1. orthorhombic vanadium germanide (V5Ge) (Cmmm), (100) surface, t_film = 8.2 Å: HSE06 (remark: doubtful: it includes the strain energy of another functional's geometry) surface energy 2.63 J/m2
2. (110)-oriented tetragonal Ta-Ni compound Ta2Ni3 surface (P4/nmm), t_film = 6.6 Å: EAM (force field) surface energy 1.94 J/m2
3. orthorhombic barium vanadium sulfide (BaVS3) (Cmc21), (010) surface, t_film = 17.1 Å: CHGNet 0.3.0 (machine-learned potential) surface energy 0.09 J/m2
4. orthorhombic titanium manganese antimonide (TiMnSb) (Pnma), (010) surface, t_film = 5.7 Å: MACE-MPA-0 (machine-learned potential) surface energy 1.30 J/m2
5. monoclinic manganese tin oxide (Mn2Sn3O8) (C2/m), (110) surface, t_film = 10.5 Å: r2SCAN surface energy 1.15 J/m2
6. (10-10)-oriented rhombohedral Pt-Cu compound Pt3Cu surface (R-3m), t_film = 5.5 Å: PET-MAD-S 1.6 (machine-learned potential) surface energy 2.01 J/m2
7. (010)-oriented monoclinic Yb2OS2 surface (P21/c), t_film = 6.7 Å: r2SCAN surface energy 1.23 J/m2
8. rhombohedral silver bromide (AgBr3) (R-3m), (11-20) surface, t_film = 6.3 Å: PET-OMat-S+D3(BJ) (machine-learned potential) surface energy 0.21 J/m2